crystal & system & method & remark & result \\
\hline
amorphous HfAl2O5 & reaction Al-O + HCl → Al-Cl + H-O of one molecule with one Al-O bond, at one 1.8 Å bond picked as typical, with the attacked Al bonded to 5 O, and the leaving O to 2 Al and 1 Hf at angles of 101° and 103° to the bond & r²SCAN+rVV10 & this method missed its lab check on reaction energies; a learned potential made the glass; other bonds change too; the search is unsure in glasses with a metal; the molecule falls apart with no barrier; the attacked bond doesn't fully break; includes a lasting rearrangement of the glass & reaction energy ΔE referenced to the isolated molecule and the bare glass, negative if favorable 2.55 eV \\
AlN(0001) bearing 0.75 F per topmost Al & etch step *AlF + *N + HF(g) + H2O(g) → *AlF-F + *N-H + H2O(g) (HF splitting its H-F bond over AlF and N, with H2O as the proton's relay), N–Al = 1.91/1.93/1.94/1.95 Å for one N of the site before the step, 1.00 nm² supercell & RPBE//r²SCAN+rVV10 & not checked against measurements; other bonds change too; the polar slab has an unscreened field & net energy change from separated reactants to separated products at the best site located -0.63 eV \\
the reaction CH3CH2I* → C2H5* + I* on Rh(111) precovered with 6.0 Cl per nm² & 1.01 nm² cell & rev-vdW-DF2 & not checked against measurements & reaction energy at infinite separation of the adsorbed species -0.74 eV \\
Ge(100)-(2×1), with one H on each dimer atom & etch step (*Ge)GeF3 → *GeF + GeF2(g) (GeF2 leaving; once the site has reacted with 2 HF), 1.28 nm² cell & r²SCAN+rVV10 & this method missed its lab check on desorption; may include the relief of strain in an etched pit & reaction energy to separated products 1.23 eV \\